First-principles data

## BaGeCl4 [P21]
r²SCAN results
self-trapping energy E_ST of a hole: 1.03 eV
position of the hole polaron level relative to the valence band edge: 2.65 eV

## Ba4Sr15O19 [P-1]
r²SCAN results
self-trapping energy E_ST of a hole: 0.51 eV
position of the hole polaron level relative to the valence band edge: 1.11 eV

## BaPbTi2O6 [R3m]
r²SCAN results
self-trapping energy E_ST of a hole: 0.15 eV
position of the hole polaron level relative to the valence band edge: 0.83 eV

## CsAlTiO4 [F-43m]
r²SCAN results
self-trapping energy E_ST of a hole: 0.48 eV
position of the hole polaron level relative to the valence band edge: 1.11 eV

## CaGeCl4 [P2/c]
r²SCAN results
self-trapping energy E_ST of a hole: 0.92 eV
position of the hole polaron level relative to the valence band edge: 2.19 eV

## NaLiCl2 [R-3m]
r²SCAN results
self-trapping energy E_ST of a hole: 1.07 eV
position of the hole polaron level relative to the valence band edge: 3.02 eV

## LiAu(IO3)4 [C2]
r²SCAN results
self-trapping energy E_ST of a hole: 0.61 eV
position of the hole polaron level relative to the valence band edge: 1.76 eV

## CsGeF3 [R3m]
r2SCAN+rVV10 results
self-trapping energy E_ST of a hole: 0.92 eV
position of the hole polaron level relative to the valence band edge: 2.65 eV

## RbTlMg2F6 [Fm-3m]
r²SCAN results
self-trapping energy E_ST of a hole: 0.97 eV
position of the hole polaron level relative to the valence band edge: 2.41 eV

## K2NaInBr6 [P2_1/c]
r²SCAN results
self-trapping energy E_ST of a hole: 0.91 eV
position of the hole polaron level relative to the valence band edge: 2.53 eV

## Sr2AuO2I [R-3m]
r²SCAN results
self-trapping energy E_ST of a hole: 0.54 eV
position of the hole polaron level relative to the valence band edge: 1.31 eV

## K2PtF6 [Pnma]
r2SCAN+rVV10 results
self-trapping energy E_ST of a hole: 1.12 eV
position of the hole polaron level relative to the valence band edge: 2.35 eV

## BeB2O4 [R-3]
r²SCAN results
self-trapping energy E_ST of a hole: 0.93 eV
position of the hole polaron level relative to the valence band edge: 2.39 eV

## ordered Sr0.25Ca0.75O [Cmmm]
r²SCAN results
self-trapping energy E_ST of a hole: 0.31 eV
position of the hole polaron level relative to the valence band edge: 1.09 eV

## NaYIn2Br6 [P2_1/c]
r²SCAN results
self-trapping energy E_ST of a hole: 0.94 eV
position of the hole polaron level relative to the valence band edge: 2.15 eV

## inverse spinel magnesium orthostannate [Imma]
r2SCAN+rVV10 results
self-trapping energy E_ST of a hole: 0.80 eV
position of the hole polaron level relative to the valence band edge: 2.01 eV